Computed values

At the LAK on r2SCAN geometries level, an O atom (bonded to 1 In, 1 Ga and 1 Zn; 2.16 Å from the defect) at an O vacancy holding one H (charge +1; as H on metal; the missing O was bonded to 2 In and 1 Ga; nearest metals Ga at 1.7 Å, In at 2.1 Å, Zn at 3.3 Å, In at 3.4 Å and In at 3.6 Å) in amorphous InGaZnO4 of low density (4.75 g/cm³) (remark: such values missed their lab check; a learned potential made the glass; includes a lasting rearrangement of the glass) shows a ¹⁷O quadrupole coupling C_Q (eQV_zz/h) of 3.64 MHz.